Ti₂VCN₂ (space group #71) by GGA-PBEsol -> volume per atom 9.2 Å³/atom
KLi₂AlSi₄O₁₀F₂ (space group #5) by r2SCAN+rVV10 -> shear elastic modulus 36 GPa, elastic modulus 91 GPa
Ge₄Te₃S (space group #160) by vdW-DF-cx -> formation energy from the elements -0.12 eV/atom
Rb₂CrS₂ (space group #71) by r2SCAN+rVV10 -> largest site-resolved magnetic moment 3.35 μ_B, Js 0.00 T, magnetic energy difference ΔE = E_other − EFM (lowest-energy other order) -2 meV per magnetic atom